ordered ZrS1.5Se0.5 (Pm) by rVV10 → hole effective mass mh* harmonically averaged over directions 0.676 m_0, GH 23.40 GPa, Hill Young's modulus EH 58.10 GPa, Poisson's ratio (Hill) 0.241
ZrYB4 (P6/mmm), 1/1 SL by r²SCAN+rVV10 → cell volume per atom 11.1 Å3/atom
AuCu4Lu (F-43m) by optB86b-vdW+SOC → N(E) within ~0.2 eV of EF 0.524 states/eV per atom
GaIn3P3As (Pm), -2.25% biaxial (001) strain at constant perpendicular cell length by TM → E(ε) − E(0) 13.34 meV atom⁻¹, mean in-plane stress (negative in compression) -3.955 GPa